| Compound | Space group | Case | Theory | Remark | Surface energy σ [J/m^2] |
|---|---|---|---|---|---|
| (010)-oriented orthorhombic VNbS4 surface | Cmmm | film 12.4 angstroms in thickness | PBEsol | - | 0.40 |
| (100)-oriented tetragonal TiGeSb surface | P4/nmm | film 3.7 angstroms in thickness | SevenNet-0 (machine-learned potential) | - | 0.84 |
| B20 RuGe | P213 | (001) surface, 7.2 Å film | PBE | doubtful: it includes the strain energy of another functional's geometry | 1.60 |
| (010)-oriented monoclinic Al3BP4 surface | Cm | film 9.3 angstroms in thickness | MACE-MPA-0 (machine-learned potential) | - | 0.58 |
| (100)-oriented orthorhombic Mg3RuC4 surface | Immm | film 3.4 angstroms in thickness | PBEsol | - | 1.24 |
| (100)-oriented tetragonal CaLi2 surface | I4/mmm | film 9.5 angstroms in thickness | PBE | doubtful: it includes the strain energy of another functional's geometry | 0.51 |
| (11-20)-oriented trigonal MgMnMo2N4 surface | P-3m1 | film 5.7 angstroms in thickness | r2SCAN | doubtful: it includes the strain energy of another functional's geometry | 2.75 |
| (11-20)-oriented hexagonal ScZn2Te3H surface | P-6m2 | film 5.8 angstroms in thickness | PBEsol | - | 0.37 |
| TiNbRu2 | Fm-3m | (110) surface, 6.6 Å film | PET-MAD-S 1.6 (machine-learned potential) | - | 2.44 |
| (11-20)-oriented trigonal Ga2AlAs3 surface | P3m1 | film 10.1 angstroms in thickness | PBEsol | - | 0.73 |
| CaH2 | Fm-3m | (110) surface, 22.8 Å film | LDA | doubtful: it includes the strain energy of another functional's geometry | 0.73 |
| (100)-oriented tetragonal SrZnNF surface | P4/nmm | film 5.5 angstroms in thickness | PBEsol | - | 0.83 |
| (001)-oriented orthorhombic ZrTa2C3 surface | Immm | film 14.5 angstroms in thickness | SevenNet-l3i5 (machine-learned potential) | - | 2.96 |
| (11-20)-oriented hexagonal TaNbN2 surface | P-6m2 | film 8.8 angstroms in thickness | vdW-DF-cx | doubtful: it includes the strain energy of another functional's geometry | 3.71 |
| (110)-oriented tetragonal TaNbRu2 surface | P4/mmm | film 6.4 angstroms in thickness | PBEsol | - | 2.64 |
| tetragonal InBi (indium monobismuthide) | P4/nmm | (100) facet, film 12.2 angstroms in thickness | PBEsol | - | 0.51 |